Simulation summary

Crystal  System  Theory  Remark  ⁶⁷Zn NMR quadrupolar coupling parameter C_Q [MHz]
a-InGaZnO$_{4}$ (cooling rate 3 K/ps)  Zn atom (bonded to 4 O at 1.91 to 1.98 Å), defect-free, quenched sample 8  LAK on r²SCAN geometries  such values missed their lab check; a learned potential made the glass  16.8